Relaxed structures from a DFT study of the reaction Co(C5H5)(CO)* → Co(C5H5)* + CO* (further dissociation; following CoCp(CO)2 → Co(C5H5)(CO)* + CO*; the grafted Co is bonded to four W of the surface) on bare W(110)

They can include metastable forms and reference structures, such as a clean host or a free molecule. Learned potentials proposed many of the starting structures, and made any amorphous part.

A slab (C7CoH5O2W64), relaxed in r2SCAN+rVV10 with the first 32 atoms held:
79
Lattice="10.9511 0 0 -3.6504 10.3248 0 0 0 22.5" pbc="T T F"
W 0.913 1.291 6
W 3.65 1.291 6
W 6.388 1.291 6
W 9.126 1.291 6
W 0 3.872 6
W 2.738 3.872 6
W 5.475 3.872 6
W 8.213 3.872 6
W -0.913 6.453 6
W 1.825 6.453 6
W 4.563 6.453 6
W 7.301 6.453 6
W -1.825 9.034 6
W 0.913 9.034 6
W 3.65 9.034 6
W 6.388 9.034 6
W 0 0 8.235
W 2.738 0 8.235
W 5.476 0 8.235
W 8.213 0 8.235
W -0.913 2.581 8.235
W 1.825 2.581 8.235
W 4.563 2.581 8.235
W 7.301 2.581 8.235
W -1.825 5.162 8.235
W 0.913 5.162 8.235
W 3.65 5.162 8.235
W 6.388 5.162 8.235
W -2.738 7.744 8.235
W 0 7.744 8.235
W 2.738 7.744 8.235
W 5.475 7.744 8.235
W 0.9 1.284 10.465
W 3.634 1.275 10.464
W 6.403 1.304 10.457
W 9.119 1.3 10.483
W 0.017 3.859 10.494
W 2.741 3.86 10.484
W 5.477 3.885 10.488
W 8.209 3.882 10.489
W 1.843 6.447 10.48
W -0.908 6.451 10.475
W 4.578 6.466 10.463
W 7.31 6.464 10.471
W -1.835 9.034 10.479
W 0.909 9.018 10.458
W 3.641 9.046 10.485
W 6.382 9.043 10.481
W 2.692 0.001 12.615
W 10.929 0.02 12.637
W 4.606 2.514 12.609
W 10.026 2.598 12.636
W -1.818 5.173 12.632
W 0.889 5.207 12.641
W 0.01 7.721 12.623
W 8.203 7.746 12.627
W 5.474 7.752 12.621
W 8.197 0.006 12.652
W 7.292 2.585 12.695
W 3.651 5.185 12.7
W 6.399 5.188 12.697
W 2.751 7.726 12.654
W 1.806 10.281 12.713
W 1.849 2.589 12.79
C 3.342 3.665 14.105
C 0.797 10.281 14.449
Co 5.212 3.879 14.553
O 2.366 3.026 14.738
H 7.713 2.749 15.391
H 7.459 5.445 15.456
O 0.219 10.287 15.473
C 6.827 3.297 15.695
C 6.699 4.73 15.734
C 5.634 2.734 16.234
H 5.409 1.684 16.326
C 5.426 5.034 16.287
H 5.013 6.023 16.413
C 4.772 3.806 16.587
H 3.767 3.7 16.964

A slab (C7CoH5O2W64), relaxed in r2SCAN+rVV10 with the first 32 atoms held:
79
Lattice="10.9511 0 0 -3.6504 10.3248 0 0 0 22.5" pbc="T T F"
W 0.913 1.291 6
W 3.65 1.291 6
W 6.388 1.291 6
W 9.126 1.291 6
W 0 3.872 6
W 2.738 3.872 6
W 5.475 3.872 6
W 8.213 3.872 6
W -0.913 6.453 6
W 1.825 6.453 6
W 4.563 6.453 6
W 7.301 6.453 6
W -1.825 9.034 6
W 0.913 9.034 6
W 3.65 9.034 6
W 6.388 9.034 6
W 0 0 8.235
W 2.738 0 8.235
W 5.476 0 8.235
W 8.213 0 8.235
W -0.913 2.581 8.235
W 1.825 2.581 8.235
W 4.563 2.581 8.235
W 7.301 2.581 8.235
W -1.825 5.162 8.235
W 0.913 5.162 8.235
W 3.65 5.162 8.235
W 6.388 5.162 8.235
W -2.738 7.744 8.235
W 0 7.744 8.235
W 2.738 7.744 8.235
W 5.475 7.744 8.235
W 0.9 1.284 10.465
W 3.635 1.274 10.464
W 6.404 1.304 10.457
W 9.119 1.3 10.483
W 0.017 3.859 10.494
W 2.741 3.86 10.484
W 5.478 3.885 10.488
W 8.21 3.882 10.489
W 1.842 6.448 10.48
W -0.907 6.452 10.475
W 4.578 6.466 10.464
W 7.31 6.463 10.471
W -1.836 9.034 10.479
W 0.909 9.018 10.459
W 3.641 9.045 10.485
W 6.382 9.043 10.481
W 2.691 0.001 12.616
W 10.927 0.02 12.637
W 4.607 2.515 12.608
W 10.026 2.599 12.636
W -1.817 5.173 12.632
W 0.888 5.207 12.641
W 0.008 7.721 12.623
W 8.201 7.746 12.627
W 5.474 7.752 12.621
W 8.197 0.006 12.652
W 7.294 2.585 12.695
W 3.651 5.186 12.7
W 6.399 5.188 12.697
W 2.75 7.726 12.654
W 1.808 10.282 12.714
W 1.847 2.59 12.787
C 3.343 3.658 14.103
C 0.765 10.303 14.429
Co 5.206 3.881 14.555
O 2.362 3.026 14.736
H 7.718 2.77 15.393
O 0.16 10.323 15.438
H 7.439 5.463 15.468
C 6.826 3.308 15.697
C 6.685 4.74 15.742
C 5.637 2.733 16.232
H 5.423 1.68 16.317
C 5.409 5.031 16.293
H 4.986 6.016 16.42
C 4.766 3.795 16.588
H 3.76 3.68 16.961

A slab (C7CoH5O2W64), relaxed in r2SCAN+rVV10 with the first 32 atoms held:
79
Lattice="10.9511 0 0 -3.6504 10.3248 0 0 0 22.5" pbc="T T F"
W 0.913 1.291 6
W 3.65 1.291 6
W 6.388 1.291 6
W 9.126 1.291 6
W 0 3.872 6
W 2.738 3.872 6
W 5.475 3.872 6
W 8.213 3.872 6
W -0.913 6.453 6
W 1.825 6.453 6
W 4.563 6.453 6
W 7.301 6.453 6
W -1.825 9.034 6
W 0.913 9.034 6
W 3.65 9.034 6
W 6.388 9.034 6
W 0 0 8.235
W 2.738 0 8.235
W 5.476 0 8.235
W 8.213 0 8.235
W -0.913 2.581 8.235
W 1.825 2.581 8.235
W 4.563 2.581 8.235
W 7.301 2.581 8.235
W -1.825 5.162 8.235
W 0.913 5.162 8.235
W 3.65 5.162 8.235
W 6.388 5.162 8.235
W -2.738 7.744 8.235
W 0 7.744 8.235
W 2.738 7.744 8.235
W 5.475 7.744 8.235
W 0.917 1.281 10.488
W 3.65 1.277 10.487
W 6.386 1.303 10.484
W 9.109 1.304 10.494
W 0.005 3.864 10.483
W 2.723 3.858 10.457
W 5.49 3.886 10.465
W 8.226 3.879 10.464
W -0.908 6.446 10.482
W 1.836 6.443 10.485
W 4.567 6.471 10.455
W 7.309 6.453 10.481
W -1.833 9.026 10.472
W 0.897 9.021 10.462
W 3.636 9.039 10.48
W 6.384 9.036 10.477
W -0.899 2.568 12.637
W 4.514 2.642 12.617
W -1.811 5.147 12.638
W 6.425 5.163 12.61
W -2.727 7.746 12.632
W 0.001 7.736 12.62
W 5.468 7.761 12.624
W 4.589 10.281 12.64
W 7.297 10.317 12.635
W 1.829 2.578 12.68
W 0.927 5.155 12.652
W 3.665 5.196 12.717
W 2.727 7.757 12.652
W -0.92 10.307 12.7
W 1.827 10.296 12.692
W 7.275 2.575 12.789
C 5.786 1.5 14.097
C 4.492 5.046 14.545
Co 3.939 1.246 14.577
O 6.775 2.107 14.739
H 1.203 0.914 15.493
O 4.925 4.971 15.625
C 2.235 1.02 15.788
H -0.709 9.228 15.925
H 2.476 3.246 15.968
C -0.503 10.281 16.042
C 2.902 2.259 16.067
C 4.372 0.535 16.474
C 4.214 1.954 16.503
H 4.984 2.671 16.739
H 1.628 10.323 16.707

A slab (C7CoH5O2W64), relaxed in r2SCAN+rVV10 with the first 32 atoms held:
79
Lattice="10.9511 0 0 -3.6504 10.3248 0 0 0 22.5" pbc="T T F"
W 0.913 1.291 6
W 3.65 1.291 6
W 6.388 1.291 6
W 9.126 1.291 6
W 0 3.872 6
W 2.738 3.872 6
W 5.476 3.872 6
W 8.213 3.872 6
W -0.913 6.453 6
W 1.825 6.453 6
W 4.563 6.453 6
W 7.301 6.453 6
W -1.825 9.034 6
W 0.913 9.034 6
W 3.65 9.034 6
W 6.388 9.034 6
W 0 0 8.235
W 2.738 0 8.235
W 5.476 0 8.235
W 8.213 0 8.235
W -0.913 2.581 8.235
W 1.825 2.581 8.235
W 4.563 2.581 8.235
W 7.301 2.581 8.235
W -1.825 5.162 8.235
W 0.913 5.162 8.235
W 3.65 5.162 8.235
W 6.388 5.162 8.235
W -2.738 7.744 8.235
W 0 7.744 8.235
W 2.738 7.744 8.235
W 5.476 7.744 8.235
W 4.579 6.474 10.444
W 0.918 1.264 10.479
W 3.641 1.29 10.501
W 6.386 1.305 10.488
W 9.115 1.297 10.488
W 0.015 3.867 10.481
W 2.753 3.861 10.48
W 5.485 3.895 10.475
W 8.221 3.881 10.462
W -0.911 6.447 10.476
W 1.839 6.444 10.48
W 7.307 6.457 10.483
W -1.838 9.027 10.467
W 0.884 9.026 10.451
W 3.65 9.04 10.476
W 6.379 9.045 10.487
W 10.931 0.005 12.626
W -0.916 2.595 12.621
W -1.817 5.162 12.632
W 6.401 5.167 12.624
W -0.005 7.744 12.606
W 2.734 7.728 12.628
W 5.443 7.739 12.623
W -2.742 7.76 12.632
W 1.866 10.232 12.606
W 8.204 0.004 12.713
W 1.771 2.598 12.705
W 4.591 2.583 12.727
W 7.308 2.605 12.694
W 3.642 5.119 12.724
W 0.889 5.203 12.651
W 2.762 0.023 12.808
C 4.305 1.05 14.113
C 2.765 3.99 14.112
Co 6.168 1.243 14.554
O 3.308 0.465 14.751
O 2.102 3.198 14.827
H 8.647 0.061 15.367
H 8.426 2.757 15.506
C 7.764 0.613 15.677
C 7.657 2.045 15.766
C 6.558 0.05 16.195
H 2.671 9.324 16.246
C 6.388 2.35 16.324
H 5.987 3.34 16.48
C 5.713 1.124 16.581
H 4.702 1.027 16.946

A slab (C7CoH5O2W64), relaxed in r2SCAN+rVV10 with the first 32 atoms held:
79
Lattice="10.9511 0 0 -3.6504 10.3248 0 0 0 22.5" pbc="T T F"
W 0.913 1.291 6
W 3.65 1.291 6
W 6.388 1.291 6
W 9.126 1.291 6
W 0 3.872 6
W 2.738 3.872 6
W 5.476 3.872 6
W 8.213 3.872 6
W -0.913 6.453 6
W 1.825 6.453 6
W 4.563 6.453 6
W 7.301 6.453 6
W -1.825 9.034 6
W 0.913 9.034 6
W 3.65 9.034 6
W 6.388 9.034 6
W 0 0 8.235
W 2.738 0 8.235
W 5.476 0 8.235
W 8.213 0 8.235
W -0.913 2.581 8.235
W 1.825 2.581 8.235
W 4.563 2.581 8.235
W 7.301 2.581 8.235
W -1.825 5.162 8.235
W 0.913 5.162 8.235
W 3.65 5.162 8.235
W 6.388 5.162 8.235
W -2.738 7.744 8.235
W 0 7.744 8.235
W 2.738 7.744 8.235
W 5.476 7.744 8.235
W 4.577 6.476 10.443
W 0.91 1.272 10.462
W 3.641 1.302 10.492
W 6.381 1.292 10.488
W 9.115 1.298 10.482
W 0.021 3.859 10.481
W 2.741 3.865 10.469
W 5.479 3.881 10.497
W 8.226 3.883 10.453
W -0.908 6.429 10.459
W 1.828 6.449 10.493
W 7.302 6.457 10.484
W -1.82 9.019 10.488
W 0.896 9.027 10.455
W 3.638 9.038 10.478
W 6.382 9.043 10.472
W 10.897 0.003 12.616
W -0.906 2.592 12.626
W -1.793 5.162 12.615
W 6.409 5.179 12.632
W 2.742 7.726 12.634
W 8.181 7.74 12.629
W 5.445 7.754 12.623
W 2.678 0.026 12.664
W 8.187 0.004 12.683
W 1.821 2.574 12.724
W 4.623 2.561 12.683
W 7.333 2.624 12.682
W 3.656 5.123 12.716
W 0.916 5.176 12.656
W 0.014 7.72 12.719
W 1.811 10.295 12.664
C 2.837 3.97 14.108
C -0.538 8.819 14.274
Co 6.373 1.303 14.379
O 2.24 3.134 14.834
O -0.864 9.72 15.011
H 4.057 1.518 16.023
H 1.75 9.508 16.041
C 5.839 0.169 16.055
C 7.234 0.471 16.07
C 5.13 1.403 16.053
C 7.386 1.889 16.119
H 8.321 2.426 16.145
C 6.087 2.464 16.098
H 5.856 3.518 16.1
H 4.387 10.074 16.06

A slab (C7CoH5O2W64), relaxed in r2SCAN+rVV10 with the first 32 atoms held:
79
Lattice="10.9511 0 0 -3.6504 10.3248 0 0 0 22.5" pbc="T T F"
W 0.913 1.291 6
W 3.65 1.291 6
W 6.388 1.291 6
W 9.126 1.291 6
W 0 3.872 6
W 2.738 3.872 6
W 5.476 3.872 6
W 8.213 3.872 6
W -0.913 6.453 6
W 1.825 6.453 6
W 4.563 6.453 6
W 7.301 6.453 6
W -1.825 9.034 6
W 0.913 9.034 6
W 3.65 9.034 6
W 6.388 9.034 6
W 0 0 8.235
W 2.738 0 8.235
W 5.476 0 8.235
W 8.213 0 8.235
W -0.913 2.581 8.235
W 1.825 2.581 8.235
W 4.563 2.581 8.235
W 7.301 2.581 8.235
W -1.825 5.162 8.235
W 0.913 5.162 8.235
W 3.65 5.162 8.235
W 6.388 5.162 8.235
W -2.738 7.744 8.235
W 0 7.744 8.235
W 2.738 7.744 8.235
W 5.476 7.744 8.235
W 4.579 6.476 10.445
W 0.915 1.268 10.471
W 3.656 1.302 10.476
W 6.383 1.293 10.487
W 9.118 1.298 10.484
W 0.02 3.863 10.487
W 2.741 3.863 10.474
W 5.481 3.881 10.495
W 8.227 3.886 10.455
W -0.904 6.445 10.475
W 1.837 6.446 10.486
W 7.305 6.451 10.481
W -1.838 9.012 10.457
W 0.893 9.029 10.461
W 3.634 9.044 10.486
W 6.378 9.044 10.481
W 10.903 0.004 12.632
W -0.9 2.593 12.624
W -1.809 5.165 12.633
W 6.4 5.174 12.638
W 0.006 7.722 12.635
W 2.728 7.733 12.63
W 8.208 7.731 12.62
W 5.45 7.751 12.617
W 8.188 0.007 12.688
W 1.831 2.566 12.718
W 4.627 2.556 12.678
W 7.332 2.621 12.684
W 3.651 5.12 12.709
W 0.892 5.194 12.655
W -0.929 10.288 12.693
W 1.799 10.296 12.699
C 2.802 3.996 14.106
Co 6.387 1.31 14.398
C 2.205 0.17 14.632
O 2.198 3.174 14.838
O 1.969 0.264 15.762
H 4.179 2.064 16.032
C 5.608 0.344 16.082
C 7.032 0.32 16.107
C 5.2 1.71 16.058
C 7.503 1.668 16.139
C 6.373 2.525 16.112
H 6.392 3.604 16.112
H 1.302 9.812 16.076
H 4 9.76 16.11
H 8.536 1.976 16.162
